First-principles data

| Formula | Space group | Functional | Result |
|---|---|---|---|
| Hf4In5Al | P4/m | r2SCAN meta-GGA | ε2^inter(3 eV) 20; ε2^inter(5 eV) 10 |
| VSb2 (vanadium diantimonide) | I4/mcm, #140 | r2SCAN meta-GGA | colour parameter L* 79; a* value -1; colour coordinate b* -2; CIE 1976 a,b chroma 2 |
| Cu4O(SeO3)3 | P-1, #2 | r2SCAN meta-GGA | average electron effective mass 9.60 m0 |
| Rb2Hg2PuTe4 | C2/m | r2SCAN+rVV10 | minimum Hg–Te interatomic distance 2.85 Å; minimum Pu–Te interatomic distance 3.21 Å; minimum Rb–Te interatomic distance 3.72 Å |
| AgNbS4 | P1, #1 | r2SCAN meta-GGA | energy above the convex hull 71 meV atom⁻¹; atomisation energy per atom 4.12 eV per atom; ρ_calc 3.91 g/cm3 |
| YSc5Ag4 | P4/mmm, #123 | r2SCAN meta-GGA | K0 73 GPa |
| Ba8PtIn2 | C2/m, #12 | r2SCAN meta-GGA | minimum Ba–Pt interatomic distance 3.18 Å; minimum Ba–In interatomic distance 3.60 Å |
| VPt5P | P4/mmm, #123 | r2SCAN meta-GGA | absorption cross section per unit volume of a small sphere in water from 400 to 700 nm 8.8 μm²/μm³; absorption cross section per unit volume of a small sphere in water from 700 to 1350 nm 3.2 μm²/μm³ |
| K2Ag2TeO6 | C2/m, #12 | r2SCAN meta-GGA | energy above the convex hull 19 meV atom⁻¹; atomisation energy per atom 3.46 eV per atom; ρ_calc 4.94 g/cm3; formation energy per atom including spin-orbit coupling -1.023 eV per atom |
| FeTh8S17 | C2/m, #12 | r2SCAN meta-GGA | main component Vzz of the EFG tensor at Fe 17.2 ×10²¹ V/m²; Fe quadrupolar asymmetry parameter ηQ 0.29 |
| HT-YbPdSb | - | r2SCAN meta-GGA | n(Yb 5d) per atom summed over filled states 1.9; n(Yb 4f) per atom summed over filled states 13.7; Yb 4f-band center vs. EF (occupied states) -0.27 eV; n(Pd 4d) per atom summed over filled states 9.3; Pd 4d-band center vs. EF (occupied states) -3.22 eV; n(Sb 5s) per atom summed over filled states 1.4 |
| CaYPd2P2 | P-3m1, #164 | r2SCAN meta-GGA | average Ca Bader charge 1.45 e; average Y Bader charge 1.86 e; average Pd Bader charge -0.65 e; average P Bader charge -1.00 e |